molybdenum monoarsenide (MoAs) (I41md, no. 109) was studied in r²SCAN, where its calculated density equals 8.763 g/cc, its average nearest-neighbour interatomic distance equals 2.549 angstrom, its unit-cell parameter a equals 3.343 angstrom, its lattice parameter c equals 11.59 angstrom and its Mo–neighbour distance averaged over the 6 closest atoms equals 2.554 angstrom. CaMgZn2O2S2 (P3m1, no. 156) (m/n superlattice, m = 2, n = 2) was studied in HSE, where its calculated density equals 3.731 g/cc, its average nearest-neighbour interatomic distance equals 2.093 angstrom, its unit-cell parameter a equals 3.620 angstrom, its lattice parameter c equals 22.84 angstrom, its Ca–neighbour distance averaged over the 3 closest atoms equals 2.237 angstrom and its Mg–neighbour distance averaged over the 3 closest atoms equals 2.168 angstrom. barium zirconium niobium oxide (Ba2ZrNbO6) (P4/mmm, no. 123) (m/n superlattice, m = 1, n = 1) was studied in r²SCAN, where its calculated density equals 6.430 g/cc, its average nearest-neighbour interatomic distance equals 2.227 angstrom, its unit-cell parameter a equals 5.872 angstrom, its lattice parameter c equals 4.155 angstrom, its Zr–neighbour distance averaged over the 6 closest atoms equals 2.105 angstrom and its Nb–neighbour distance averaged over the 6 closest atoms equals 2.048 angstrom. intermetallic Y3ZrIr2Rh2 (P4mm, no. 99) (m/n superlattice, m = 2, n = 2) was studied in r²SCAN, where its calculated density equals 10.11 g/cc, its average nearest-neighbour interatomic distance equals 2.888 angstrom, its unit-cell parameter a equals 3.348 angstrom, its lattice parameter c equals 13.89 angstrom, its Rh–neighbour distance averaged over the 8 closest atoms equals 2.939 angstrom and its Ir–neighbour distance averaged over the 8 closest atoms equals 2.938 angstrom.